Calculated properties

Q: What does r²SCAN ΔSCF give for substitutional Cl on the O site in monoclinic ZrO$_2$ (space group #14) (charge -1, on the O site with 3 Zr at 2.05 to 2.16 Å, atom: Cl with 4 Zr at 2.44 to 3.18 Å and 9 O at 2.64 to 3.10 Å, part of the defect) (remark: such values missed their lab check, which had only other elements; less sure, as charge may have moved towards the hole)?
A: The core-level Cl 2p binding-energy shift (relative to Cl on O's site at charge +1) is -0.52 eV and the final-state (screening) part of the Cl 2p shift (relative to Cl on O's site at charge +1) is -0.13 eV.

Task: estimate the r²SCAN ΔSCF result for a N interstitial in cubic BN (space group #216) (charge -1, atom: B with 4 N at 1.39 to 1.63 Å, 1.4 Å from the defect) (remark: such values missed their lab check, which had only other elements).
Answer: core-level B 1s binding-energy shift (relative to the perfect crystal) -1.71 eV, initial-state part of the B 1s shift (relative to the perfect crystal) -1.75 eV and final-state (screening) part of the B 1s shift (relative to the perfect crystal) 0.04 eV

Task: estimate the r²SCAN-D4//ωB97X-D3(BJ) result for dissociative electron ionisation of an isolated POCl$_2$ molecule into POCl⁺, atomic chlorine and 2 outgoing electrons (remark: not checked against measurements).
Answer: thermochemical threshold energy at 0 K 12.74 eV

Q: What does LDA give for rutile-phase TiO$_2$ ((111) epi film at 50% of full lattice-matching strain to MoO$_2$, sp. gr. C2/c, ideal rutile coordinates with a ≤ b) (remark: the same calculation in PBEsol on the r2SCAN+rVV10 structure missed its lab check)?
A: The optical permittivity along a is 6.95, the optical permittivity along b is 6.95 and the optical permittivity along c is 8.64.

Q: What does PBE0-D3(BJ)/SMD//B3LYP-D4 give for the cleavage of the Si–N bond of the silicon nitride cluster model SiF$_3$-N(SiH$_3$)$_2$ by H$_3$PO$_4$ in aqueous solution (3 additional explicit water molecules, 1 M etchant, associative mechanism) (remark: this method missed its lab check; ωB97M-V's Si-N barriers are far below those from measured etch rates)?
A: The Gibbs energy barrier at 25 °C (largest rise from the reactants or any minimum reached first) is 37.8 kJ/mol and the log10 of the Eyring rate per bond in s⁻¹ (25 °C, 1 mol/L of etchant) is 6.2.

Q: What does r²SCAN+rVV10 give for a 180°-twisted (antiparallel) HfS$_2$ bilayer whose stacking slides from AbC AcB to AbC BaC (out-of-plane pressure of 1 GPa, stacking labeled bottom to top, anions in uppercase) (remark: this method missed its lab check)?
A: The width of a shear domain wall (Frenkel-Kontorova model) is 4.09 nm.

Task: estimate the ωB97X-D3(BJ) result for gaseous VO2Br⁻ (doublet, anion of: bromodioxovanadium).
Answer: V-O distance (center to ligand) 1.622 Å, V-Br distance 2.449 Å, Br-V-O angle 121 degrees and O-V-O angle 118 degrees

Task: estimate the transition-state theory with Eckart tunneling on ωB97M-V//ωB97X-D3(BJ) result for the bimolecular gas-phase abstraction step SiH$_3$ + InCl$_3$ → SiH$_3$Cl + InCl$_2$ (remark: overstated, as the saddle lies below the reactants).
Answer: log10 of the rate constant in cm³ molecule⁻¹ s⁻¹ (100 °C, high-pressure limit) -9.6, log10 of the rate constant in cm³ molecule⁻¹ s⁻¹ (200 °C, high-pressure limit) -10.2, log10 of the rate constant in cm³ molecule⁻¹ s⁻¹ (300 °C, high-pressure limit) -10.6 and log10 of the rate constant in cm³ molecule⁻¹ s⁻¹ (400 °C, high-pressure limit) -10.9

Q: What does B2GP-PLYP-D3(BJ)//ωB97X-D3(BJ) give for the gas-phase dissociative electron attachment e⁻ + SnMeI2 → SnI2⁻ + CH3 (remark: not checked against measurements)?
A: The thermochemical threshold energy at 0 K is -0.85 eV.

Task: estimate the r²SCAN on r²SCAN+rVV10 geometries result for As-substituted 2H-MoSe$_2$ (P63/mmc, 1.56% of Se replaced, N_As = 5.0×10²⁰ cm⁻³) (periodically doped bulk layered solid, neutral dopants, cell held at the pristine r2SCAN+rVV10 size and shape, no spin-orbit interaction) (remark: not checked against measurements).
Answer: Fermi level below the valence band edge (undoped host with as many holes in rigid bands) 0.240 eV and density of states at the Fermi level (undoped host with as many holes in rigid bands) 3.3e+21 per eV per cm³

Task: estimate the RPBE//r²SCAN+rVV10 result for the etch step (*O)3Si(CH3) + HF(g) → (*O)2SiF(CH3) + *OH (HF breaking the Si-O back bond) on amorphous SiO2 with 4.1 Si-CH3 per nm² (at the Si that starts bonded to O at 1.62, O at 1.64, O at 1.67 and C at 1.85 Å, whose 1.62 Å bond breaks, 1.45 nm² cell) (remark: r2SCAN+rVV10 missed its lab check on barriers; may include the release of crowding strain; one patch of a glass that a learned potential made; one site of one small amorphous model).
Answer: activation barrier (from the adsorbed state) 1.23 eV, transition-state energy (relative to the separated reactants) 1.05 eV and reverse barrier 1.08 eV

Q: What does r²SCAN+rVV10 on rev-vdW-DF2 geometries give for an ordered monolayer of the thiol C11H24S (R-SH → RS* + H*, R = undecyl, H* on a surface anion) on HfO$_2$(001) (monoclinic, clean surface) (surface density 3.79 molecules per nm², 1 in each cell) (remark: not checked against measurements)?
A: The reaction energy per molecule (from the uncoated surface and the gas, negative if favourable) is -2.68 eV.

Q: What does RPBE//rev-vdW-DF2 give for the reaction Co(Cp)* → Co(cyclo[CCHCHCHCH])* + H* on Si-terminated CoSi2(111) precovered with 2.0 Co(Cp) per nm² (in-plane cell area 1.49 nm²) (remark: only an estimate, as no saddle converged)?
A: The activation barrier from the adsorbed reactant is 2.22 eV and the reverse activation barrier from the separately adsorbed products is 1.69 eV.

Q: What does HSE06 (partly with r²SCAN force constants) + T-matrix and Boltzmann transport give for substitutional K on the C site in 3C-SiC (space group #216) (charge state +3, free-carrier scattering neglected, defect concentration 1 × 10²⁰ cm⁻³) (remark: the same calculation in r2SCAN missed its lab check on dopants that give free carriers; may not be converged in the phonon mesh; from a small supercell, whose images affect the defect strongly)?
A: The lattice thermal conductivity at 300 K (with only the defect's mass change) is 363 W/(m K).

Task: estimate the B2GP-PLYP-D3(BJ)//ωB97X-D3(BJ) result for the gas-phase dissociative ionization e⁻ + RuCpH(CO) → RuH(CO)⁺ + Cp + 2 e⁻ (remark: not checked against measurements).
Answer: thermochemical threshold energy at 0 K 12.19 eV

Task: estimate the rev-vdW-DF2 result for AlH2Cp adsorbed on Al-terminated γ-TiAl(110) (remark: a bond is so stretched that an adsorbate may be little more than its pieces; some starts fell apart, so it may be short-lived).
Answer: shortest bond from adsorbate Al to surface Ti 2.60 Å, shortest bond from adsorbate Al to surface Al 2.76 Å, shortest bond from adsorbate H to surface Ti 1.84 Å, shortest bond from adsorbate H to surface Al 1.76 Å, longest Al-C bond length within the adsorbate 2.48 Å and longest C-C bond length within the adsorbate 1.46 Å

Q: What does r²SCAN give for an O atom (bonded to 2 In and 2 Zn; 3.08 Å from the defect) at an O vacancy holding one H (charge +1; as H on metal; the missing O was bonded to 2 In, 1 Ga and 1 Zn; nearest metals In at 2.0 Å, In at 2.2 Å, Zn at 2.5 Å, Ga at 2.8 Å and Zn at 3.6 Å) in amorphous InGaZnO_x (In/Ga/Zn molar ratio 5/1/3) (remark: not checked against measurements; a learned potential made the glass; the structure isn't a minimum in HSE06; without the cell's charged background, about 0.2 eV higher per unit of positive charge; with the core hole its sign may differ)?
A: The initial-state O 1s binding-energy shift (relative to its element's mean in the defect-free film) is -0.14 eV and the initial-state O 1s binding-energy shift (relative to the same atom without the defect) is 0.03 eV.

Q: What does r²SCAN-D4//ωB97X-D3(BJ) give for the gas-phase dissociative ionization e⁻ + HNMe2 → NMe2⁺ + H + 2 e⁻ (parent molecule: dimethylamine) (remark: a ground state's spin is unsure; the ion is taken intact, though it has a lower isomer)?
A: The thermochemical threshold energy at 0 K is 12.30 eV.

Q: What does r²SCAN+rVV10 give for atomic O adsorbed on β-Si$_3$N$_4$(10$\bar{1}$0) with 4.5 NH$_2$ and 4.5 NH per nm² (coverage 0.76 per nm², reacted: NOH2 (with NH2 from the surface, on Si)) (remark: not checked against measurements; other products may be lower)?
A: The reactive adsorption energy from the gas (negative if exothermic) is -3.42 eV.

Task: estimate the B2GP-PLYP-D3(BJ)//ωB97X-D3(BJ) result for the gas-phase dissociative electron attachment e⁻ + MoF2(OH) → MoF(OH) + F⁻ (remark: not checked against measurements).
Answer: thermochemical threshold energy at 0 K 2.14 eV

Task: estimate the scalar-relativistic ωB97M-V result for an isolated neutral K–Sc atom pair (lowest-energy state found, with respect to the isolated atoms) (remark: not checked against measurements).
Answer: interaction energy (0.2 Å apart) 7759.1 eV, interaction energy (0.25 Å apart) 4985.8 eV, interaction energy (0.3 Å apart) 3291.5 eV, interaction energy (0.35 Å apart) 2256.5 eV, interaction energy (0.4 Å apart) 1605.0 eV and interaction energy (0.45 Å apart) 1172.1 eV

Q: What does B2GP-PLYP-D3(BJ)//ωB97X-D3(BJ) give for the gas-phase EI fragmentation pathway As(SH)$_2$ + e⁻ → [As(SH)]⁺ + SH + 2e⁻ (remark: not checked against measurements)?
A: The thermochemical threshold energy at 0 K is 10.64 eV.

Q: What does ωB97X-D3(BJ) give for SnCl$_4$ + SiH$_2$Cl$_2$ → Sn(SiHCl$_2$)Cl$_3$ + HCl (silylation, gas phase)?
A: The Sn-Si distance (new bond in the first product) is 2.53 Å, the Sn-Si Mayer bond order (new bond in the first product) is 0.84, the Hirshfeld charge on the Sn in the first product is 0.43 e, the H-Cl distance (new bond in the second product) is 1.28 Å and the H-Cl Mayer bond order (new bond in the second product) is 0.99.

Q: What does HSE06-D3(BJ)//r²SCAN+rVV10 give for the reaction [C2H5O]* + Hf(NMe2)4 → NMe2* + [C2H5O]Hf(NMe2)3 (Hf(NMe2)4 = tetrakis(dimethylamido)hafnium) at a full inhibitor layer of ethanol (bound by EtOH + OH* → C2H5O* + H2O; 3.4 per nm²), less one molecule per cell, on amorphous MoO$_3$, OH coverage 4.1 nm⁻² (native MoOx model) (A = 1.46 nm² per cell) (remark: not checked against measurements; a higher saddle may lie on the way; from a constrained structure, not a true saddle; its electronic state is in doubt; one patch of a glass that a learned potential made)?
A: The transition-state energy (relative to the separated reactants) is -1.56 eV.